According to r2SCAN+rVV10, a-(SnO2)0.607(Ga2O3)0.19(GeO2)0.202 (remark: a learned potential made the glass) has a density of 6.006 g cm⁻³, an E of 129 GPa, an average coordination number of the cations of 5.34, an average bond length d_avg of 1.986 angstrom and an energy of formation of -1.80 eV per atom.
At the r2SCAN+rVV10 level, a-(Al2O3)0.299(SiO2)0.312(HfO2)0.247(ZrO2)0.143 (remark: a learned potential made the glass) shows a density of 4.504 g cm⁻³, an E of 126 GPa, an average coordination number of the cations of 4.91, an average bond length d_avg of 1.892 angstrom and an energy of formation of -3.29 eV per atom.
At the r2SCAN+rVV10 level, a-(In2O3)0.37(ZrO2)0.356(WO3)0.274 (remark: a learned potential made the glass) shows a density of 6.478 g cm⁻³, an E of 97.1 GPa, an average coordination number of the cations of 5.76, an average bond length d_avg of 2.090 angstrom and an energy of formation of -2.40 eV per atom.
At the r2SCAN+rVV10 level, amorphous Nb40Ta37Ti23 oxide (remark: a learned potential made the glass) shows a density of 5.434 g cm⁻³, an E of 80.5 GPa, an average coordination number of the cations of 5.61, an average bond length d_avg of 1.951 angstrom and an energy of formation of -2.99 eV per atom.
At the r2SCAN+rVV10 level, amorphous La85Al9Si6 oxide (remark: a learned potential made the glass) shows a density of 5.896 g cm⁻³, an E of 80.0 GPa, an average coordination number of the cations of 6.20, an average bond length d_avg of 2.396 angstrom and an energy of formation of -3.62 eV per atom.
According to r2SCAN+rVV10, a-Ge20Sb12Te46S22 (at.%) (remark: a learned potential made the glass) has a density of 4.866 g cm⁻³, an E of 20.0 GPa, a mean number of nearest neighbours of 2.57, an average bond length d_avg of 2.588 angstrom and an energy of formation of -0.0588 eV per atom.
According to r2SCAN+rVV10, amorphous In50Sn29Mg21 oxide (remark: a learned potential made the glass) has a density of 6.224 g cm⁻³, an E of 114 GPa, an average coordination number of the cations of 5.52, an average bond length d_avg of 2.108 angstrom and an energy of formation of -1.96 eV per atom.
At the r2SCAN+rVV10 level, a-Ge11Si25Te64 (at.%) (remark: a learned potential made the glass) shows a density of 4.607 g cm⁻³, an E of 18.8 GPa, a mean number of nearest neighbours of 2.74, an average bond length d_avg of 2.569 angstrom and an energy of formation of 0.0275 eV per atom.